DFT results

compound & symmetry & functional & remark & energy of mixing ΔE$_{mix}$ (reference states: Y$_{3}$ScO$_{6}$ and Bi$_{3}$ScO$_{6}$, both in space group R-3) [meV per atom] \\
\hline
Y5BiSc2O12 & P1 & HSE & doubtful: it includes the strain energy of another functional's geometry & 7.635 \\